First-principles data

Al(CH<sub>3</sub>)Cl* → AlCl* + CH<sub>3</sub>* on Rh(100)
functional: r²SCAN+rVV10//rev-vdW-DF2
remark: this method puts whole depositions too far uphill
reaction energy E<sub>rxn</sub>, non-interacting separate adsorbates: -0.48 eV

CF<sub>2</sub>O* dissociation to CF<sub>2</sub>* + O* at the (100) surface of iridium
functional: RPBE//rev-vdW-DF2
remark: not checked against measurements
reaction energy E<sub>rxn</sub>, non-interacting separate adsorbates: -0.16 eV